DFT results

With r2SCAN, we obtain for the dilute limit of Ca doping in Sc2C in P-3m1 a ΔH_sol(Ca on Sc site) of 1.20 eV, a solution energy of Ca on the Sc site at saturation of 1.20 eV, a volume change per Ca atom substituting for Sc of 7.8 Å3 and a Ca–vacancy binding energy for Ca on the Sc site of 0.38 eV.